monoclinic RuTa2O7 (#8) by r2SCAN+rVV10 => density 7.15 g/cm³, energy above competing phases 134 meV/atom, cohesive energy 6.76 eV/atom, states at Fermi level 0.11 per eV per atom
orthorhombic SrPtSe2 (#71) by r²SCAN => net magnetic moment 0.0 μB per atom
monoclinic Ni2FeO3 (#15) by r2SCAN+U => density 6.41 g/cm³
Li2Hg2O2(O2) (P-1) by r²SCAN => energy above competing phases 134 meV/atom
Ba2RuO6 (Imm2) by r²SCAN => volume 15 Å³ per atom
rhombohedral Ni3GeO5 (#166) by r2SCAN+U (remark: the magnetic order is undecided) => net magnetic moment 0.2 μB per atom
rhombohedral Si4O7 (#148) by r2SCAN+U => volume 15 Å³ per atom
Ti2VCo3H5 (P4/nmm) by r²SCAN (remark: the magnetic order is undecided) => net magnetic moment 0.5 μB per atom
Li4Mn(O2)3 (R3c) by HSE => net magnetic moment 0.0 μB per atom
hexagonal K2Na7Sb3 (#194), (0001) facet by r²SCAN => surface energy 0.1 J/m²
tetragonal Ti2VO6 (#136) by HSE => largest atomic moment 0.80 μB, magnetisation 0.00 T, lead of parallel spins over the best other order -2 meV per magnetic atom
orthorhombic Cr3BO6 (#62) by r2SCAN+U => density 4.74 g/cm³, energy above competing phases 21 meV/atom
tetragonal ordered BeTe0.5Se0.5 (#122) by HSE => calculated least direct gap 2.95 eV
monoclinic CuHgPCl (#14) by r2SCAN+rVV10 => volume 22 Å³ per atom
hexagonal BaSO4 (#180), compare: structure by LDA against the same structure relaxed again => energy in LDA above the lower structure in its try's report 68 meV per atom
monoclinic Bi2V2O7 (#9) by r2SCAN+U => shear modulus 45 GPa, Young's modulus 118 GPa